Relaxed structures from a DFT study of interstitial In near the interface of amorphous HfO2 on amorphous InGaZn4O7

They can include metastable forms and reference structures, such as a clean host or a free molecule. Learned potentials proposed many of the starting structures, and made any amorphous part.

A periodic cell (Ga22Hf80In23O314Zn88, charge +1), relaxed in HSE06:
527
Lattice="11 11 0 -11 11 0 0 0 26.5684" pbc="T T T"
O -6.608 8.598 0.202
O 4.386 8.635 0.172
O -0.015 18.12 0.543
O -0.034 7.102 0.557
O 2.975 17.46 0.639
O 2.956 6.494 0.673
In 1.49 2.491 0.835
In 1.439 13.521 0.829
O -1.265 20.495 0.833
O -4.223 8.924 0.934
O 6.776 8.961 0.917
O -1.275 9.479 0.87
Zn 0.165 10.783 1.025
Zn 0.203 21.765 1.029
Zn -3.651 7.066 1.101
Zn -3.654 18.091 1.08
O -4.826 5.521 1.321
O -4.82 16.528 1.28
Zn -5.07 12.761 1.399
Zn 5.927 12.792 1.433
O 1.33 4.454 1.452
Zn -8.158 8.335 1.465
Zn 2.856 8.367 1.466
O 1.863 9.967 1.494
In 8.005 10.494 1.545
O -5.834 10.953 1.541
O 5.175 10.987 1.506
O 1.295 15.476 1.474
O -9.155 9.924 1.593
In -3.018 10.468 1.568
O -0.114 1.566 2
Zn 4.445 6.02 1.953
O -0.134 12.566 2.002
Zn 4.423 17.007 1.977
Zn 3.326 11.086 2.127
Zn -0.823 7.905 2.175
Zn -7.677 11.032 2.188
O 7.844 12.421 2.244
Zn -0.802 18.913 2.167
O -3.171 12.389 2.28
Zn -5.475 9.104 2.5
Zn 5.534 9.153 2.496
O -8.362 12.844 2.464
O 2.611 12.873 2.456
O -5.583 14.199 2.559
O 5.411 14.207 2.61
Ga -1.677 2.345 2.738
O -2.096 4.104 2.673
Zn -4.078 4.352 2.705
Ga -1.694 13.329 2.745
O -2.096 15.089 2.666
Zn -4.072 15.356 2.654
O -2.546 18.22 2.74
O -2.556 7.212 2.785
O -6.782 7.774 2.905
O 4.247 7.796 2.88
Zn 1.503 5.162 3.19
Zn 1.474 16.147 3.227
O 3.484 5.397 3.585
O -3.959 9.923 3.59
O 7.063 9.96 3.555
O 3.455 16.386 3.615
Zn 1 1.816 3.709
O 0.131 6.484 3.652
Zn 0.984 12.82 3.713
In -7.252 14.197 3.7
In 3.728 14.19 3.728
O 0.118 17.486 3.671
O -0.751 9.145 3.929
O -0.742 20.155 3.907
O -7.035 10.546 4.049
O 4 10.591 3.975
In -1.936 5.669 4.109
In -1.939 16.678 4.094
Zn 8.213 8.633 4.339
O 1.738 3.508 4.41
Zn -2.803 8.6 4.38
Zn -5.239 11.199 4.38
Zn 5.796 11.209 4.41
O 1.718 14.499 4.449
O -1.042 1.868 4.481
O -1.041 12.835 4.478
O -3.887 4.862 4.629
Ga 3.644 7.026 4.583
O 2.203 8.347 4.591
O -3.899 15.867 4.584
Ga 3.593 18.011 4.618
O 2.17 19.327 4.622
Zn -0.903 10.913 4.716
Zn 10.123 10.926 4.715
Ga 0.419 7.933 4.756
Ga 0.381 18.935 4.787
O -5.99 13.034 5
O 5.015 13.068 5.041
Ga 2.755 10.039 5.129
O -9.756 11.282 5.109
O 1.27 11.281 5.108
Ga -8.294 10.01 5.198
Zn -4.622 14.322 5.386
Zn 6.354 14.362 5.484
O -2.671 18.192 5.599
O -2.715 7.168 5.677
O -5.964 7.353 5.712
O 5.065 7.39 5.691
Zn 1.059 4.646 5.877
O -0.945 4.938 5.85
Zn 1.027 15.649 5.924
O -0.972 15.924 5.853
Zn -4.46 17.156 6.021
Zn -1.437 3.035 6.082
Zn -4.478 6.127 6.079
O 8.922 10.455 6.145
Zn -1.461 14.026 6.058
O 2.39 6.072 6.176
O -2.089 10.403 6.179
O 2.365 17.061 6.249
O -5.03 10.835 6.406
O 6.031 10.86 6.398
O 0.11 7.905 6.564
O -3.256 13.338 6.622
O 0.076 18.93 6.598
Ga 1.153 1.325 6.665
Zn -5.687 8.976 6.707
Ga 1.178 12.307 6.67
Zn 5.374 8.966 6.795
O 3.363 9.534 6.831
Zn -6.375 12.339 6.751
Zn 4.694 12.32 6.776
O 7.766 13.429 6.759
O -5.724 15.46 6.755
O 0.451 2.984 6.919
O -7.725 9.472 6.917
Ga -3.361 11.48 6.916
O 0.412 13.932 6.927
O 5.358 15.502 6.903
Ga 7.694 11.512 6.982
In -1.52 6.514 7.291
Zn -0.746 9.531 7.314
In -1.562 17.564 7.299
Zn 3.685 5.288 7.438
Zn 2.115 7.671 7.414
O -8.178 12.098 7.386
O 2.866 12.142 7.397
Zn -0.825 20.578 7.385
Zn 3.685 16.281 7.476
Zn 1.965 18.672 7.553
O 0.113 0.292 7.772
O 0.158 11.23 7.776
O -3.485 16.662 7.839
O -3.365 5.511 8.008
O -4.667 8.301 8.311
In -4.552 14.739 8.295
O 6.288 8.42 8.43
Ga 2.803 10.48 8.431
In 6.599 14.626 8.411
Ga -8.332 10.487 8.507
O 5.241 13.015 8.529
O -5.872 13.072 8.496
Zn 0.596 3.916 8.711
O 3.532 6.884 8.723
Zn 0.542 14.81 8.719
O -0.344 16.537 8.701
O -0.359 5.601 8.771
O -1.482 8.348 8.77
O 1.663 9.055 8.765
O -3.366 11.196 8.8
O 7.708 11.294 8.8
O 3.429 17.871 8.827
O -1.61 19.43 8.774
O 2.558 4.194 8.876
O 2.515 15.115 8.864
O 1.486 20.105 8.901
Zn 3.338 13.386 9.225
Zn -7.731 13.407 9.265
Zn -6.462 8.374 9.385
Ga 0.27 0.949 9.494
In -3.216 9.215 9.542
Ga 0.363 11.804 9.53
In -4.307 17.569 9.516
In -4.373 6.385 9.588
O -6.774 10.292 9.618
O 4.253 10.262 9.636
Zn 5.793 11.515 9.614
Zn -5.241 11.644 9.589
Zn 4.553 8.327 9.678
O -3.229 14.154 9.675
O -0.313 2.619 9.818
O 2.133 11.732 9.83
Zn -2.272 12.535 9.815
O -0.359 13.431 9.833
In 7.723 9.374 9.886
O -8.923 11.804 9.857
O 5.226 15.868 10.004
O -5.682 15.979 10.003
In 0.222 8.92 10.163
In -0.083 19.991 10.306
In 3.192 5.622 10.383
O -0.796 10.667 10.389
O 7.339 14.206 10.435
In 3.149 16.475 10.419
Ga -0.688 17 10.42
Ga -0.855 5.996 10.469
O 10.146 10.936 10.473
Zn 8.22 12.423 10.515
O -2.542 17.281 10.693
O -5.158 7.865 10.773
O -2.68 6.292 10.906
O 6.209 8.07 10.928
Zn -2.622 15.346 11.028
O 3.986 13.138 11.074
O 0.55 18.167 11.055
O 0.374 7.189 11.155
O 6.924 11.03 11.159
O -7.145 13.326 11.173
Zn 5.494 14.37 11.347
O -4.788 11.662 11.449
O 3.708 7.398 11.537
Zn -5.814 14.74 11.537
O -2.916 9.252 11.582
In 3.4 11.034 11.553
In -7.577 11.068 11.594
O -0.729 15.579 11.644
O -1.993 19.915 11.55
Zn -2.711 4.426 11.723
O -0.708 4.622 11.702
Zn -0.377 2.7 11.758
O -2.144 12.478 11.829
O 1.603 9.903 11.936
Zn -0.465 13.665 11.895
O -9.366 9.925 12.046
O 2.121 15.577 12.036
O 2.266 4.836 12.096
O 3.531 17.791 12.093
Zn 2.035 8.048 12.229
Zn -1.616 10.61 12.218
Zn 2.024 19.059 12.21
Zn 9.45 10.681 12.326
O -3.92 14.81 12.286
Zn 2.47 2.831 12.428
Ga -5.971 7.749 12.421
O 9.02 12.643 12.375
Ga -3.862 12.952 12.364
Zn 2.588 13.686 12.475
Zn -2.717 18.365 12.474
Ga 5.169 8.022 12.578
O -6.389 9.528 12.623
Zn -4.512 10.117 12.599
Zn -2.904 7.553 12.66
O 4.783 9.849 12.696
O 0.821 1.958 13.039
Zn 6.482 10.836 13.049
O 0.841 12.927 13.042
Zn 0.28 5.628 13.113
Zn 0.341 16.515 13.11
O 5.034 14.977 13.15
O 6.528 6.953 13.344
O -6.176 15.131 13.437
O -4.72 6.958 13.503
O 3.649 12.03 13.452
Zn 3.321 16.12 13.544
O -2.94 4.216 13.623
O -7.414 11.824 13.577
O -1.477 6.755 13.714
Zn 0.984 10.902 13.675
O 1.402 7.174 13.777
Zn -9.895 10.922 13.797
Zn -4.508 15.999 13.805
O -1.448 17.61 13.803
O 1.364 18.214 13.793
Zn 3.159 5.039 13.864
O -0.973 9.99 13.916
O 6.583 12.669 13.884
Ga 8.295 13.402 13.946
O -4.569 12.843 14.047
O -0.864 21.003 13.997
Zn -4.677 5.009 14.125
O -3.783 9.306 14.193
O 7.219 9.455 14.292
Zn -0.306 19.124 14.291
O 2.676 3.153 14.442
Zn -0.307 8.178 14.408
O 2.857 14.27 14.493
O 4.512 8.031 14.568
Zn -7.039 10.221 14.647
Zn 4.048 10.351 14.59
Hf 4.746 13.303 14.623
In -2.36 13.356 14.719
O -0.193 4.576 14.755
Hf -6.407 13.284 14.751
O -0.148 15.477 14.754
O 2.226 9.715 14.852
Hf 0.755 2.774 15.043
O -9.006 9.641 15.115
O -1.416 2.05 15.237
O -6.64 8.366 15.153
Hf 0.954 13.748 15.163
Hf 2.592 7.737 15.405
Hf 6.493 7.687 15.418
O 3.203 16.856 15.363
Hf -1.833 5.617 15.489
Hf 8.763 9.925 15.525
O 0.974 11.781 15.453
O -3.7 16.705 15.471
O 2.955 5.768 15.62
Hf -4.749 7.848 15.583
Hf -2.426 9.972 15.598
O -10.026 11.894 15.637
Hf 2.318 18.655 15.599
O -3.926 5.949 15.715
Hf -1.551 16.645 15.697
O -2.184 7.902 16.004
O 4.851 11.714 15.958
O 5.196 14.851 15.978
O -2.468 18.936 16.03
O -6.18 11.711 16.084
O 0.298 18.124 16.107
O 0.695 7.942 16.178
O -6.05 14.725 16.189
O -3.025 11.859 16.313
O -2.729 3.974 16.38
O 7.767 11.437 16.405
O -2.68 14.784 16.417
O -0.766 9.937 16.648
O -0.555 20.563 16.588
O -4.215 9.491 16.734
O -0.362 13.628 16.737
O 1.637 3.389 16.833
Hf 1.309 10.306 16.828
O 5.428 6.575 16.924
O 5.995 9.101 16.871
O 2.022 14.311 16.876
Hf -9.736 10.463 17.033
Hf 3.463 15.637 16.959
O 2.981 8.793 17.142
Hf 3.27 4.623 17.245
O -5.723 6.858 17.208
Hf 8.837 13.143 17.203
O -1.067 5.957 17.357
O -8.491 8.703 17.431
Hf -4.473 15.754 17.381
Hf -4.378 4.73 17.47
Hf 5.971 11.071 17.55
Hf -0.715 7.962 17.614
Hf -4.978 11.166 17.568
Hf -2.079 13.163 17.741
O -1.269 16.865 17.722
Hf -0.607 18.841 17.823
O 2.029 11.714 17.979
O -0.659 0.911 18.062
Hf 4.542 7.963 18.113
O -8.888 11.838 18.164
O 2.835 17.123 18.215
O -0.837 3.407 18.268
O 7.269 13.886 18.31
O 3.052 6.292 18.426
Hf 0.944 13.293 18.429
Hf 0.933 2.355 18.545
Hf -6.913 7.799 18.49
O -0.661 11.846 18.453
O -6.12 15.305 18.546
O 4.852 15.284 18.463
O 0.448 9.396 18.659
O -6.155 9.868 18.653
O -3.355 5.87 18.815
O 4.834 9.927 18.831
O -3.307 11.615 18.849
O -3.485 14.337 18.757
O -3.628 16.985 18.826
O -2.243 19.671 18.78
O 0.276 20.537 18.836
O -2.213 8.703 18.898
O 7.601 11.332 18.88
O 2.33 3.863 19.193
O -5.767 12.525 19.176
O 5.144 12.513 19.158
O -0.933 14.241 19.153
Hf -1.497 5.089 19.284
O 0.376 6.949 19.404
O 2.259 14.765 19.363
O 0.555 18.127 19.422
Hf 9.453 10.582 19.538
Hf -2.037 15.925 19.521
Hf -1.588 10.593 19.651
O 5.567 7.582 19.849
O -5.352 7.479 19.856
Hf -6.804 14.243 20.102
Hf 4.176 14.22 20.072
Hf 1.823 16.624 20.115
Hf 1.876 5.718 20.168
Hf 7.622 7.811 20.23
Hf -3.33 7.713 20.278
Hf 7.221 12.981 20.262
Hf 1.114 8.789 20.419
Hf -6.603 10.931 20.361
O 2.981 18.591 20.394
O 0.681 2.035 20.545
O -2.418 3.685 20.488
O -8.533 10.328 20.471
O 2.452 10.313 20.501
Hf 4.403 10.973 20.457
O 0.844 12.923 20.5
Hf 1.156 19.809 20.508
Hf -3.839 12.992 20.569
O 9.057 12.179 20.705
O -0.057 4.694 20.753
O 2.737 7.578 20.786
O -0.137 15.875 20.757
O -1.991 6.449 20.949
O -1.966 12.259 20.871
O -2.09 17.505 20.914
O -0.111 10.331 21.108
O -7.583 12.6 21.112
O 5.898 14.381 21.096
O -5.17 14.457 21.131
O -0.045 21.401 21.125
O 3.581 4.985 21.205
O 8.503 9.509 21.163
O 3.444 12.629 21.208
O -2.626 14.836 21.211
O 3.623 16.052 21.151
O -2.635 9.525 21.275
O -4.811 11.352 21.281
O 6.222 11.474 21.335
Hf -0.73 13.782 21.42
Hf -0.97 2.742 21.584
Hf -6.252 7.375 21.692
Hf 4.716 7.437 21.705
O -6.297 9.442 21.8
Hf -9.355 11.716 21.813
Hf 1.676 11.677 21.844
O 4.668 9.508 21.902
O -0.026 7.984 22.109
O -0.05 18.995 22.115
O -4.269 7.992 22.191
O 6.72 8.107 22.154
O 1.481 17.031 22.258
O 1.414 5.919 22.354
Hf -0.756 5.907 22.501
Hf -0.794 16.92 22.462
O 5.817 5.933 22.637
O -5.217 5.857 22.665
O 7.894 13.475 22.674
Hf -4.5 10.038 22.78
Hf 6.471 10.13 22.798
O -0.069 12.278 22.849
O -3.675 13.179 22.777
Hf -1.138 20.846 22.822
O -0.095 1.197 22.939
O -9.221 9.653 22.911
Hf -1.166 9.794 22.867
Hf 6.601 15.03 22.94
Hf -4.212 15.127 22.863
O 1.839 3.269 23.003
O 1.723 9.724 23
O 1.833 14.371 22.977
Hf 3.074 15.777 23.134
O -0.648 3.937 23.212
Hf 3.066 4.699 23.179
O -0.638 14.937 23.166
O 3.573 18.254 23.34
O -2.699 5.453 23.436
O 3.6 7.246 23.391
O -2.654 16.569 23.427
Hf 1.579 7.708 23.459
O 8.268 10.877 23.512
Hf 1.524 18.699 23.532
O -2.748 10.8 23.611
O 4.675 14.499 23.639
O -8.559 11.971 23.729
O -6.303 14.525 23.66
O -2.14 8.195 23.784
O 2.354 12.04 23.801
O -2.165 19.297 23.801
Hf -3.883 7.032 24.103
Hf 7.111 7.117 24.077
O -5.322 11.436 24.22
O 5.73 11.587 24.195
Hf 0.584 13.498 24.426
Hf 0.605 2.48 24.475
O 0.001 6.707 24.501
O -5.045 8.784 24.531
O 5.996 8.884 24.524
O -0.04 17.688 24.501
O -0.197 9.645 24.712
Hf -3.283 12.493 24.669
Hf 7.807 12.5 24.654
O -0.117 20.593 24.651
Hf -6.883 12.903 24.803
O 2.464 16.73 24.848
Zn -1.817 4.11 24.9
O 2.511 5.664 24.9
Hf -9.097 10.442 24.942
Hf 4.054 12.926 24.859
O -3.677 14.662 24.906
Zn -1.769 15.121 24.917
Hf 1.86 10.439 24.994
O -1.452 13.059 24.991
O 7.22 14.551 24.953
O -1.413 2.077 25.1
O -5.394 6.081 25.265
O 5.621 6.157 25.259
O 2.172 8.419 25.277
O 2.224 19.445 25.291
Hf -7.046 7.187 25.473
Hf 3.93 7.178 25.498
O 2.473 2.855 25.612
O 2.429 13.927 25.614
Hf -1.137 19.097 25.641
O 0.041 4.078 25.744
Hf -1.124 8.074 25.651
O 3.678 11.042 25.739
O -7.336 11.038 25.788
O 0.022 15.073 25.758
O -2.786 6.977 25.912
O -2.796 18.016 25.895
O -10.145 11.848 26.012
O 0.828 11.883 26.03
Hf -5.469 10.153 26.09
Hf 5.551 10.185 26.092
Zn -5.019 15.413 26.169
O -3.744 11.327 26.316
O 7.305 11.347 26.276
O -5.694 13.543 26.266
Zn 5.932 15.379 26.251
Hf 1.123 5.639 26.403
O 5.153 13.579 26.368
Hf 1.12 16.637 26.407
